Calculated properties

1. NbMoCo2 [Cmmm, No. 65]: PBEsol average DOS within approximately ±0.2 eV of the Fermi level 0.951 states/eV per atom, avg. Fermi velocity v_F 4.148 10⁵ m/s, shear modulus (VRH average) 82.44 GPa, aggregate Young's modulus Y (VRH) 223.0 GPa, ħω_p (directional average) 6.706 eV, direction-averaged ρλ 5.671 10⁻¹⁶ Ω m²